Simulation summary

Within r²SCAN+rVV10, one Cu adatom on Cu(100) with substitutional Zr at x = 0.25 in the first atomic layer (remark: the adatom is metastable, as it's lower once it enters or rearranges the surface; the adatom is partly embedded, or the surface buckles under it; the added element's arrangement is assumed) is found to have an adatom–Cu bond length (shortest) at the most stable site of 2.31 Å, a had at the global-minimum site (zero at the clean surface's outermost atom) of 1.27 Å, a q_Bader at the most stable adsorption site of -0.31 e and a magnitude of the Hirshfeld atomic spin population N↑ − N↓ of the adatom at the minimum-energy site of 0.00 Bohr magnetons.